First-principles data

PET-OMat-S (machine-learned potential) gives HfTa3C4 in C2/m (+1% biaxial strain in the (100) plane) a strain energy of 3.911 meV per atom and an average in-plane stress (tensile positive) of 5.317 GPa.